{"formula": "KMgP", "sg": "Cmme", "case": "neutral Cu interstitial (Cu_i), -4.5% biaxial strain in the (110) plane of the ordered structure, 24-atom supercell, referenced to the pure elements", "xc": "r2SCAN", "remark": "doubtful: it includes the strain energy of another functional's geometry", "E_f [eV]": 2.9}
{"formula": "spinel ZnGa2O4", "case": "neutral Zn-on-Ga antisite (Zn_Ga), 28-site supercell, all Δμ = 0 relative to the elemental phases", "xc": "PBEsol", "E_f [eV]": 3.0}
{"formula": "AuAg2", "sg": "Cm", "case": "neutral vacant Au site (Va_Au) (site 2 of 4), gold-rich, 36 atoms/cell", "xc": "MACE-MPA-0 (machine-learned potential)", "E_f [eV]": 0.7}
{"formula": "A15 Mo3Al", "sg": "Pm-3n", "case": "neutral Al-on-Mo antisite, 32-atom cell, Al-rich", "xc": "r2SCAN+rVV10", "remark": "doubtful: it includes the strain energy of another functional's geometry", "E_f [eV]": 0.5}
{"formula": "GeCr2SiSe6", "case": "neutral Ge-on-Cr antisite (Ge_Cr) in a sheet, 30-site supercell, all Δμ = 0 relative to the elemental phases", "xc": "PBE", "E_f [eV]": 1.0}
{"formula": "CuH2AsO4", "sg": "Pna21", "case": "neutral H vacancy (site 2 of 2), 32-atom cell, from the pure elements", "xc": "PBE", "E_f [eV]": 0.5}
{"formula": "HfZrCN", "sg": "P4/mmm", "case": "neutral vacant Zr site (Va_Zr), 32-site supercell, all Δμ = 0 relative to the elemental phases", "xc": "PBE", "remark": "doubtful: it includes the strain energy of another functional's geometry", "E_f [eV]": 6.2}
{"formula": "half-Heusler ScNiSb", "case": "neutral vacant Sc site (Va_Sc), 24-site supercell, all Δμ = 0 relative to the elemental phases", "xc": "r2SCAN", "E_f [eV]": 4.0}
{"formula": "TiTaRu2", "sg": "P4/mmm", "case": "neutral Ta-on-Ru antisite (Ta_Ru), 32-site supercell, all Δμ = 0 relative to the elemental phases", "xc": "PBE", "E_f [eV]": 0.3}
{"formula": "ScInAl2N4", "sg": "I-4", "case": "neutral vacant N site (Va_N), 32-site supercell, all Δμ = 0 relative to the elemental phases", "xc": "PBEsol", "E_f [eV]": 3.7}
{"formula": "MnFeCoNi5", "sg": "P4/mmm", "case": "neutral Co-on-Ni antisite (next to 4 Mn and 8 Ni), 32-atom cell, from the pure elements", "xc": "MACE-MPA-0 (machine-learned potential)", "E_f [eV]": 0.4}
{"formula": "ZrTi3O8", "sg": "Pm", "case": "neutral vacant O site (Va_O) (site 2 of 8), 24-site supercell, all Δμ = 0 relative to the elemental phases", "xc": "r2SCAN+rVV10", "remark": "doubtful: it includes the strain energy of another functional's geometry", "E_f [eV]": 6.4}
{"formula": "MgCd5S3Se3", "sg": "Pm", "case": "neutral Se vacancy (next to 4 Cd), 24-atom cell, from the pure elements", "xc": "PBE", "remark": "doubtful: it includes the strain energy of another functional's geometry", "E_f [eV]": 2.1}
{"formula": "TiTaMo4", "sg": "Amm2", "case": "neutral Mo-on-Ta antisite (Mo_Ta), 36-site supercell, all Δμ = 0 relative to the elemental phases", "xc": "PET-MAD-S 1.6 (machine-learned potential)", "E_f [eV]": 0.1}
{"formula": "TiSnSe4", "sg": "P3m1", "case": "neutral vacant Se site (Va_Se) (site 2 of 4), 24-site supercell, all Δμ = 0 relative to the elemental phases", "xc": "LDA", "remark": "doubtful: it includes the strain energy of another functional's geometry", "E_f [eV]": 1.3}
{"formula": "NbMoN2", "sg": "P-6m2", "case": "neutral vacant N site (Va_N), 48-site supercell, all Δμ = 0 relative to the elemental phases", "xc": "r2SCAN+D3(BJ)", "E_f [eV]": 0.5}